Simulation summary

At the LDA level, IrAu2Zn5 in I4/mmm (remark: doubtful: it includes the strain energy of another functional's geometry) shows a formation energy of -0.21 eV/atom.
At the optPBE-vdW level, Sc2Te3 in R-3c (remark: doubtful: it includes the strain energy of another functional's geometry) shows a formation energy of -1.23 eV/atom.
At the PBEsol level, MgZnHg2STe3 in Amm2 shows a formation energy of -0.35 eV/atom.
At the PBEsol level, Ta4NiP in P4/mcc shows a formation energy of -0.52 eV/atom.
According to HSE06, Li2MgZnN2 in R3m has a formation energy of -0.49 eV/atom.
At the BEEF-vdW level, IrPdSi2 in Pmc21 (remark: doubtful: it includes the strain energy of another functional's geometry) shows a formation energy of -0.57 eV/atom.
According to r2SCAN, CaCoF4 in I4_1/a has a formation energy of -3.22 eV/atom.
At the HSE06 level, Cu2SnS3 in Fdd2 (remark: doubtful: it includes the strain energy of another functional's geometry) shows a formation energy of -0.43 eV/atom. Experiment gives Cu2SnS3 (phase not stated) a formation enthalpy of -0.45567 eV/atom (298 K, from measured reaction enthalpy plus reference data).
At the PBEsol level, ZrIr in Cmcm shows a formation energy of -0.85 eV/atom.
At the MACE-MPA-0 (machine-learned potential) level, YLu3S3O4 in Amm2 shows a formation energy of -2.97 eV/atom.
According to r2SCAN, TiTaSi in P4/nmm has a formation energy of -0.61 eV/atom.
At the PBEsol level, CdZn2SSe2 in I-4m2 shows a formation energy of -0.66 eV/atom.